DFT results

| Formula | Space group | System | Theory | Electron work function [eV] |
|---|---|---|---|---|
| Au2NSr4(100) slab | I4/mmm | 7.6 Å thick | DFT-HSE06 | 2.48 |